We ran harmonic transition-state theory on r²SCAN+rVV10//rev-vdW-DF2 on IrO(chd)* → Ir(chd)* + O* over the Ir(100) slab (chd: 1,3-cyclohexadiene) (remark: the same calculation in rev-vdW-DF2 missed its lab check on barriers) and found that its log10 of the forward rate constant in s⁻¹ (200 °C) is 6.2, its log10 of the forward rate constant in s⁻¹ (300 °C) is 7.4, its log10 of the forward rate constant in s⁻¹ (400 °C) is 8.2 and its log10 of the backward rate constant in s⁻¹ (300 °C, per site at unit coverages) is 5.1.
When the reaction Ru(C6H6)(chd)* → Ru(C6H6)* + chd* on Al-terminated RuAl(100) precovered with 1.9 CH3CH(CH2)CH3 per nm² (1.61 nm² cell, chd: 1,3-cyclohexadiene) is calculated with harmonic transition-state theory on rev-vdW-DF2 (remark: this method missed its lab check on clean surfaces' barriers; no saddle, and the path may rise further; may be too fast, as any rise to the separated fragments isn't counted), the log10 of the forward rate constant in s⁻¹ (200 °C) is -19.1, the log10 of the forward rate constant in s⁻¹ (300 °C) is -13.6, the log10 of the forward rate constant in s⁻¹ (400 °C) is -9.7 and the log10 of the reaction probability per collision from the gas (300 °C, if the layer doesn't block it) is -24.9.
We ran harmonic transition-state theory on rev-vdW-DF2 on the reaction HCN* → CN* + H* on Pt(111) (remark: this method missed its lab check on barriers) and found that its log10 of the forward rate constant in s⁻¹ (200 °C) is 4.5, its log10 of the forward rate constant in s⁻¹ (300 °C) is 6.1, its log10 of the forward rate constant in s⁻¹ (400 °C) is 7.2, its log10 of the backward rate constant in s⁻¹ (300 °C, per site at unit coverages) is 5.2 and its log10 of the reaction probability per collision from the gas (300 °C) is -1.1.
We ran harmonic transition-state theory on RPBE//rev-vdW-DF2 on Co(CO)₃(NO)* dissociation to Co(CO)₂(NO)* and CO* on the Si-terminated CoSi₂(111) surface at a precoverage of 8.1 Cl nm⁻² (surface cell area 1.12 nm²) (remark: the surface itself rearranges; may be too fast, as any rise to the separated fragments isn't counted; the reactant is unbound in this method, so this means little) and found that its log10 of the forward rate constant in s⁻¹ (200 °C) is -3.3, its log10 of the forward rate constant in s⁻¹ (300 °C) is -0.2 and its log10 of the forward rate constant in s⁻¹ (400 °C) is 2.0.
When the elementary step Si₃H₈* → SiH₃SiHSiH₃* + H* on tetragonal WSi₂(112) (Si termination) with CH₃ pre-adsorbed at 4.8 per nm² (surface cell area 1.24 nm²) is calculated with harmonic transition-state theory on RPBE//rev-vdW-DF2 (remark: the barrier may be too high, as the path starts above the reactants' lowest state; the surface itself rearranges; the layer rearranges into a higher form than its reference, and a lower one may exist; the reactant is unbound in this method, so this means little), the log10 of the forward rate constant in s⁻¹ (200 °C) is -9.8, the log10 of the forward rate constant in s⁻¹ (300 °C) is -5.9 and the log10 of the forward rate constant in s⁻¹ (400 °C) is -3.2.
We ran harmonic transition-state theory on r²SCAN+rVV10//rev-vdW-DF2 on the reaction RhCl(CO)2* → RhCl(CO)* + CO* on Rh(211) precovered with 5.6 Al per nm² (1.07 nm² cell) (remark: the same calculation in rev-vdW-DF2 missed its lab check on clean surfaces' barriers; a ligand is bound by another atom than usual; an adsorbed state may be short-lived; it may split as it lands; the slab's lower magnetic state isn't used; may be too fast, as any rise to the separated fragments isn't counted) and found that its log10 of the forward rate constant in s⁻¹ (200 °C) is 12.1, its log10 of the forward rate constant in s⁻¹ (300 °C) is 12.2 and its log10 of the forward rate constant in s⁻¹ (400 °C) is 12.3.
When the surface reaction Hf(NH₂)Cl₂_ads → Hf(NH)Cl₂_ads + H_ads on HfN(100), Hf/N termination is calculated with harmonic transition-state theory on rev-vdW-DF2 (remark: this method missed its lab check on barriers; the barrier may be too low, as DFT didn't follow the whole path), the log10 of the forward rate constant in s⁻¹ (200 °C) is 7.6, the log10 of the forward rate constant in s⁻¹ (300 °C) is 8.5, the log10 of the forward rate constant in s⁻¹ (400 °C) is 9.2 and the log10 of the backward rate constant in s⁻¹ (300 °C, per site at unit coverages) is 4.3.
When the reaction Al(CH3CH(CH2)CH3)I2* → AlI2* + CH3CH(CH2)CH3* on Al/Cu-terminated θ-CuAl2(101) is calculated with harmonic transition-state theory on r²SCAN+rVV10//rev-vdW-DF2 (remark: the same calculation in rev-vdW-DF2 missed its lab check on barriers), the log10 of the forward rate constant in s⁻¹ (200 °C) is 4.6, the log10 of the forward rate constant in s⁻¹ (300 °C) is 5.9, the log10 of the forward rate constant in s⁻¹ (400 °C) is 6.9, the log10 of the backward rate constant in s⁻¹ (300 °C, per site at unit coverages) is 8.5 and the log10 of the reaction probability per collision from the gas (300 °C) is 0.0.
When dissociation of adsorbed Ru(dmbd)(CO)₃ into adsorbed Ru(CO)₃ and adsorbed dmbd on Ru(0001) carrying 3.8 preadsorbed NH per nm² (1.59 nm² cell, dmbd: 2,3-dimethylbutadiene) is calculated with harmonic transition-state theory on RPBE//rev-vdW-DF2 (remark: a ligand is bound by another atom than usual; a lower path may have been missed; only an estimate, as no saddle converged; may be too fast, as any rise to the separated fragments isn't counted), the log10 of the forward rate constant in s⁻¹ (200 °C) is -5.0, the log10 of the forward rate constant in s⁻¹ (300 °C) is -1.8 and the log10 of the forward rate constant in s⁻¹ (400 °C) is 0.5.
We ran harmonic transition-state theory on optB88-vdW//rev-vdW-DF2 on dissociation of adsorbed SiH₃Cl into SiH₃* and Cl* on the Ni/Si-terminated (111) surface of NiSi at a Cl precoverage of 6.9 nm⁻² (surface cell area 1.16 nm²) (remark: the same calculation in rev-vdW-DF2 missed its lab check on clean surfaces' barriers; the surface itself rearranges; the layer rearranges into a higher form than its reference, and a lower one may exist; DFT didn't follow the whole path) and found that its log10 of the forward rate constant in s⁻¹ (200 °C) is -8.6, its log10 of the forward rate constant in s⁻¹ (300 °C) is -5.4, its log10 of the forward rate constant in s⁻¹ (400 °C) is -3.1 and its log10 of the reaction probability per collision from the gas (300 °C, if the layer doesn't block it) is -17.1.
We ran harmonic transition-state theory on RPBE//rev-vdW-DF2 on the reaction Ni(CH2CHCH2)(Cp)* → Ni(CH2CHCH2)* + (Cp)* on Al/Ni-terminated NiAl(110) precovered with 12.8 Al per nm² (surface cell area 0.94 nm²) (remark: the surface itself rearranges; the barrier may be far too high, as the path may not begin at the reactant's lowest pose; the saddle has no imaginary mode on a rigid slab; DFT didn't follow the whole path) and found that its log10 of the forward rate constant in s⁻¹ (200 °C) is 2.2, its log10 of the forward rate constant in s⁻¹ (300 °C) is 3.9, its log10 of the forward rate constant in s⁻¹ (400 °C) is 5.1 and its log10 of the backward rate constant in s⁻¹ (300 °C, per site at unit coverages) is -11.6.
We ran harmonic transition-state theory on r²SCAN+rVV10//rev-vdW-DF2 on the surface reaction CCOH* → CCO* + H* over η2-CuAl(001) (Al/Cu termination, b < c < a setting) (remark: the same calculation in rev-vdW-DF2 missed its lab check on barriers) and found that its log10 of the forward rate constant in s⁻¹ (200 °C) is 6.7, its log10 of the forward rate constant in s⁻¹ (300 °C) is 7.8, its log10 of the forward rate constant in s⁻¹ (400 °C) is 8.6 and its log10 of the backward rate constant in s⁻¹ (300 °C, per site at unit coverages) is 1.8.
When Mo(acac)2(ad) → Mo(CH₃C(O)CHC(CH₂)O)(acac)(ad) + H(ad) on the (111) face of molybdenum (acac: acetylacetonate) is calculated with harmonic transition-state theory on optB88-vdW//rev-vdW-DF2 (remark: the same calculation in rev-vdW-DF2 missed its lab check on barriers), the log10 of the forward rate constant in s⁻¹ (200 °C) is 6.7, the log10 of the forward rate constant in s⁻¹ (300 °C) is 7.9, the log10 of the forward rate constant in s⁻¹ (400 °C) is 8.7 and the log10 of the backward rate constant in s⁻¹ (300 °C, per site at unit coverages) is 4.5.
When acetylacetonate ligand loss from AlH₂(acac)* on Al-terminated Ni₂Al₃(101̄1), leaving AlH₂* and acac* on the surface (acac: acetylacetonate) is calculated with harmonic transition-state theory on rev-vdW-DF2 (remark: this method missed its lab check on barriers; a bond is so stretched that an adsorbate may be little more than its pieces; the saddle has no imaginary mode on a rigid slab; the barrier may be far too high, as the path may not begin at the reactant's lowest pose), the log10 of the forward rate constant in s⁻¹ (200 °C) is 4.6, the log10 of the forward rate constant in s⁻¹ (300 °C) is 6.1 and the log10 of the forward rate constant in s⁻¹ (400 °C) is 7.2.
When the reaction SiHCl₃* → SiCl₃* + H* on Si-terminated Mo₃Si(110) precovered with 3.0 CO per nm² (surface cell area 1.35 nm²) is calculated with harmonic transition-state theory on rev-vdW-DF2 (remark: this method missed its lab check on clean surfaces' barriers; may be too fast, as any rise to the separated fragments isn't counted), the log10 of the forward rate constant in s⁻¹ (200 °C) is 11.3, the log10 of the forward rate constant in s⁻¹ (300 °C) is 11.5 and the log10 of the forward rate constant in s⁻¹ (400 °C) is 11.6.
When the reaction Ti(N(CH3)2)2Cl2* + Si* → Ti(N(CH3)2)2Cl* + SiCl* on Si-terminated C54-TiSi2(111) precovered with 8.8 Si per nm² (surface cell area 1.82 nm²) is calculated with harmonic transition-state theory on RPBE//rev-vdW-DF2 (remark: the search may have missed a lower arrangement of the layer; the barrier may be too low, as DFT didn't follow the whole path; may be too fast, as any rise to the separated fragments isn't counted), the log10 of the forward rate constant in s⁻¹ (200 °C, per site at unit coverages) is 3.2, the log10 of the forward rate constant in s⁻¹ (300 °C, per site at unit coverages) is 4.5 and the log10 of the forward rate constant in s⁻¹ (400 °C, per site at unit coverages) is 5.5.